crystal & space group & system & functional & Seebeck coefficient α with DOS-proportional scattering at an n-type carrier density of 10²⁰ cm⁻³ and 300 K [μV K⁻¹] & Seebeck coefficient α at room temperature for 10²⁰ cm⁻³ hole doping with relaxation time τ ∝ 1/DOS [μV K⁻¹] \\
\hline
Bi$_2$Po$_2$Te & R-3m & temperature: 300, doping: 20 & scattering in proportion to the density of states in r2SCAN with spin-orbit coupling & -27 & 11 \\
CdZnSnSb$_2$Te & P3m1 & temperature: 300, doping: 20 & scattering in proportion to the density of states in r2SCAN & -44 & -46 \\